Computed values

DFT (r2SCAN) gives the alpha-bismuth(101̄1) surface (t_film = 7.6 Å) (remark: doubtful) a density of states N(E) averaged over approximately EF ± 0.2 eV of 0.156 states/eV per atom.
DFT (PBEsol) predicts that LiCdO₂ (space group R3̄m, No. 166) has a density of states N(E) averaged over approximately EF ± 0.2 eV of 1.100 states/eV per atom and an avg. Fermi velocity vF of 1.984 10⁵ m/s.
DFT (PBE) predicts that silver subfluoride (Ag₂F) has a density of states N(E) averaged over approximately EF ± 0.2 eV of 0.127 states/eV per atom.
DFT-LDA gives InGaPSb (space group P3m1, No. 156) a density of states N(E) averaged over approximately EF ± 0.2 eV of 0.173 states/eV per atom and an avg. Fermi velocity vF of 3.609 10⁵ m/s.
DFT-LDA gives the B2 cobalt aluminide(1 1 0) surface (t_film = 9.9 Å) a density of states N(E) averaged over approximately EF ± 0.2 eV of 0.555 states/eV per atom.
DFT-LDA gives the gold(1 1 1) surface (t_film = 9.3 Å) a density of states N(E) averaged over approximately EF ± 0.2 eV of 0.302 states/eV per atom.
DFT (PBE) gives the Ag₃Al₄(112̄0) surface (space group R3m, No. 160) (t_film = 7.3 Å) a density of states N(E) averaged over approximately EF ± 0.2 eV of 0.363 states/eV per atom.
DFT (r2SCAN) predicts that a (100) film of LaCoSi (about 8 Å thick (on the ordered crystal's own axes), with Sn for the outermost Si) has a density of states N(E) averaged over approximately EF ± 0.2 eV of 0.549 states/eV per atom.